Computed values

When a slab model of the monoclinic HfO₂ (010) surface (P21/c, free-standing, 6 cation layers) (with 2 HF taken up on each face per 26 Å² cell) is calculated with r²SCAN+rVV10 (remark: not checked against measurements), the γ_surf (mean of both faces, relative to the crystal and free HF at 0 K) is -0.9 J/m2, the excess energy over the bulk monoclinic (P21/c) polymorph and free HF molecules at 0 K is -240.7 meV per cation and the mean HF uptake energy per molecule, relative to the adsorbate-free film (negative if downhill) is -2.199 eV.

We ran scalar-relativistic r²SCAN on a pair of neutral Ga and Se atoms in vacuum (lowest electronic state found, the interaction energy over the bare nuclei's repulsion) (remark: not checked against measurements) and found that its interatomic screening function at 2 Å separation is -0.000415.

When the reaction Al(CH3CH(CH2)CH3)2(EtCp)* → Al(CH3CH(CH2)CH3)2* + (EtCp)* on Al/Co-terminated CoAl(110) is calculated with RPBE//rev-vdW-DF2, the apparent activation energy relative to the gas-phase reactant is -0.14 eV.

When cyclo[C(CHCH₃)CHCHCHCH]* → cyclo[C(CHCH₂)CHCHCHCH]* + H* on Al/Ir-terminated IrAl(110) is calculated with rev-vdW-DF2, the d(C–H) at the transition state for the bond being cleaved is 1.47 Å, the imaginary frequency of the transition state (magnitude, rigid slab) is 806 cm⁻¹, the transition-state net Bader charge of the adsorbate is -0.58 e and the zero-point energy contribution to the forward activation barrier is -0.12 eV.

We ran harmonic transition-state theory on RPBE//rev-vdW-DF2 on the reaction Ti(N(CH3)2)(NH3)(Cp)* → Ti(N(CH3)2)(NH2)(Cp)* + H* on N/Ti-terminated TiN(100) and found that its base-10 logarithm of the forward reaction rate constant in s⁻¹ at 200 °C is 9.1, its base-10 logarithm of the forward reaction rate constant in s⁻¹ at 300 °C is 9.6, its base-10 logarithm of the forward reaction rate constant in s⁻¹ at 400 °C is 10.0 and its lg(k_rev/s⁻¹) at 300 °C, site-normalised, unit coverages is 2.1.

We ran r²SCAN on Ir [Fm-3m] (in compression along [110], other stresses relaxed) and found that its change in volume when compressed to 0.8% strain is -0.4 %, its change in volume when compressed to 2% strain is -1.1 %, its change in volume when compressed to 4% strain is -2.2 %, its change in volume when compressed to 6% strain is -3.3 %, its change in volume when compressed to 8% strain is -4.3 % and its change in volume when compressed to 10% strain is -5.2 %.

We ran LC-ωPBE-D3(BJ)/SMD//B3LYP-D4 with no outer waters on [In(H₂O)₆]³⁺(aq) + I⁻(aq) ⇌ [InI(H₂O)₅]²⁺(aq) + H₂O (remark: the same calculation in ωB97M-V/SMD missed its lab check; the method's mean absolute error on like measurements is 8.8 log units) and found that its log₁₀ K_bind (25 °C) is 8.7.

When the first transition state in the aqueous cleavage of the Hf-O bond of Hf(OH)3-OSi(OH)3 (a cluster model of a silicate of Hf) by HF with H3O⁺ (3 further explicit waters, etchant at 1 mol/L, its parts already together, a path on which the metal first binds the new group; at this point: Hf-F forms) is calculated with ωB97M-V/SMD//B3LYP-D4, the Hf(central)–O(leaving) Wiberg index is 0.81, the IAO charge on the central Hf atom is 1.81 e, the IAO atomic charge on the departing O atom is -0.94 e and the bond order (Wiberg) of the nascent Hf–F bond is 0.10.

We ran r²SCAN on r²SCAN+rVV10 geometries on the reaction Si-O + HF → Si-F + H-O of one molecule with one Si-O bond in p-OSG (SiCOH) with 2 CH3 per 3 Si (cell composition Si₂₇C₁₈O₄₅H₅₄) (at one 1.62 Å bond picked for a low transition state, with the attacked Si bonded to 3 O and 1 C, and the leaving O to 2 Si at an angle of 136° to the bond) (remark: the same calculation in r2SCAN+rVV10 missed its lab check on reaction energies; the glass is a bond-switching model) and found that its ΔE_rxn (vs. free molecule + empty glass, negative = favourable) is -0.13 eV.

We ran HSE on phosphorus on the indium site near the HfO₂/InP(001) interface (In-terminated InP) (3.6 Å into the InP from interface 1, the upper cation-terminated (001) face of InP against HfO2, at a site bonded to 4 P) (remark: one site in one model; a metastable level; includes a wider rearrangement of the stack; its depth differs with its charge; this method missed its lab check) and found that its defect level (+1/0) above EV of a-HfO₂ is 2.84 eV and its thermodynamic transition level (+1/0), energy below the conduction band minimum of amorphous HfO₂ is 2.72 eV.

We ran r²SCAN with semicore states on an O atom (bonded to 2 Ga and 1 Zn at 1.86 to 1.99 Å) in amorphous oxide of Ga and Zn in the atomic ratio 1:1 (defect-free, quenched sample 2) (remark: such values missed their lab check; a learned potential made the glass) and found that its NQCC C_Q for ¹⁷O is 4.89 MHz.

We ran B2GP-PLYP-D3(BJ)//ωB97X-D3(BJ) on the gas-phase ion-pair formation e⁻ + CHF2CF2CH2F → CH2FCF2⁻ (as loosely held pieces) + CHF2⁺ + e⁻ (parent molecule: 1,1,2,2,3-pentafluoropropane) (remark: not checked against measurements) and found that its 0 K thermochemical limit for the reaction is 10.33 eV.

We ran r²SCAN+rVV10 on the reaction Si-O + NH3 → Si-NH2 + H-O of one molecule with one Si-O bond in SiOCN glass (H atomic fraction 11%, model stoichiometry Si₄₀O₄₀N₁₈C₁₀H₁₄) (at the bond with the lowest transition state found) (remark: barely checked against measurements; the glass is a bond-switching model; probably about 0.2 eV too low, to judge by coupled cluster on molecules) and found that its energy barrier relative to the most stable pre-reaction complex at the bond is 0.91 eV.

We ran CCSD(T)//ωB97X-D3(BJ) on the gas-phase EI fragmentation pathway ZnFI + e⁻ → ZnF + I⁺ + 2e⁻ (remark: not checked against measurements) and found that its 0 K thermochemical limit for the reaction is 13.53 eV.

When an O atom (bonded to 1 Ga and 3 Zn at 1.88 to 2.33 Å) in amorphous phase of In-Ga-Zn-O with 1:1:4 cation stoichiometry (defect-free, quenched sample 1) is calculated with HSE06 on r²SCAN geometries (remark: such values missed their lab check; a learned potential made the glass), the NQCC C_Q for ¹⁷O is 2.79 MHz.

When gaseous SnH(NH2)3 (name: triamidohydridotin) is calculated with ωB97X-D3(BJ), the tin–hydrogen distance (centre to ligand) is 1.705 Å, the tin–nitrogen distance (centre to ligand) is 2.018 Å, the smallest ∠(H–Sn–N) is 107 deg, the largest H–Sn–N bond angle is 120 deg, the smallest ∠(N–Sn–N) is 102 deg and the maximum N-Sn-N angle is 120 deg.

When the gas-phase dissociative electron attachment e⁻ + Ni(OH)(acac) → Ni(OH) + acac⁻ (acac: acetylacetonato) is calculated with B2GP-PLYP-D3(BJ)//ωB97X-D3(BJ) (remark: not checked against measurements; spin-contaminated; an electronic state is unsure), the 0 K thermochemical limit for the reaction is 1.89 eV.

When the aqueous conversion of [Ga(C2H7NO)(H2O)4]³⁺ (octahedral, singlet, ligand bound by 1 alcohol OH and 1 amine N, protonated at coordinated alcohol O) to [Ga(C2H8NO)(OH)(H2O)4]³⁺ (octahedral, singlet, ligand bound by 1 alcohol OH, protonated at amine N and coordinated alcohol O) (balanced by liquid water; ligand, in any protonation state: ethanolamine) is calculated with ωB97M-V/SMD//B3LYP-D4 with no outer waters (remark: not checked against measurements), the ΔG° at 25 °C is 6.2 kJ/mol.

We ran RPBE//rev-vdW-DF2 on an adlayer of Cp on Si-terminated C54-TiSi2(111) (1.36 nm² cell) (remark: not checked against measurements) and found that its E_form per adsorbate (mean, 1.5 nm⁻², reference states CH₄(g), H₂(g)) is 6.88 eV, its E_form per adsorbate (mean, 2.2 nm⁻², reference states CH₄(g), H₂(g)) is 6.97 eV, its E_form per adsorbate (mean, 2.9 nm⁻², reference states CH₄(g), H₂(g)) is 7.04 eV, its E_form per adsorbate (mean, 3.7 nm⁻², reference states CH₄(g), H₂(g)) is 7.12 eV and its E_form per adsorbate (mean, 4.4 nm⁻², reference states CH₄(g), H₂(g)) is 7.30 eV.

When an O atom (neighbours Zn at 1.96 Å (which has 4 O), Zn at 1.99 Å (4 O), Zn at 2.06 Å (5 O), In at 2.12 Å (5 O)) in amorphous oxide of In and Zn in the atomic ratio 1:3 (defect-free, quenched sample 2, 1 eV broadening, energy scale calibrated to ZnO's measured peak) is calculated with r²SCAN with half a core hole (remark: not checked against measurements; a learned potential made the glass), the O K-edge absorption cross section at the 1st of 2 peaks is 1.01 Mb and the σ_abs at O K-edge peak 2 of 2 is 0.88 Mb.

When antipolar orthorhombic (Pbca) Hf0.5Zr0.5O2 with Si on 9.38% of the cation sites (stress-free, one quasi-random Zr15Hf14Si3O64 cell) is calculated with GGA-PBEsol (remark: not checked against measurements), the total energy difference with respect to the polar Pca2_1 polymorph is 24.6 meV per formula unit.

When one H2 molecule in non-crystalline Si₄O₅N₂ (at one cell's lowest site, centred 2.89 Å from the nearest atom of the undisturbed glass, closest contact H to O 2.73 Å) is calculated with rev-vdW-DF2 on r²SCAN+rVV10 geometries (remark: not checked against measurements; a learned potential made the glass), the solution energy E_sol (gas-phase reference, negative = bound) is -0.14 eV.

We ran rev-vdW-DF2 on an ordered monolayer of the phosphonic acid C6H7O3P (R-PO(OH)2 → RPO3* + H2, R = phenyl) on bare Cu(111) substrate (4.55 molecules per nm², 2 per cell) (remark: this kind of calculation missed its lab check) and found that its monolayer thickness (top atom of the uncoated surface to top atom of the molecules, excluding H) is 6.9 Å.

We ran r²SCAN on r²SCAN+rVV10 geometries on 2H-MoSe2 (P63/mmc) with P on 2.08% of the Se sites (6.7×10²⁰ cm⁻³) (bulk layered crystal, periodic array of neutral dopants, at the undoped r2SCAN+rVV10 lattice, no spin-orbit coupling) (remark: the same calculation in HSE06 missed its lab check) and found that its optical m* (undoped host, RBA, same hole density p) is 1.00 m₀ and its unscreened intraband plasma energy ħω_p of the dopant-free host with the Fermi level rigidly shifted to the same hole density is 0.963 eV.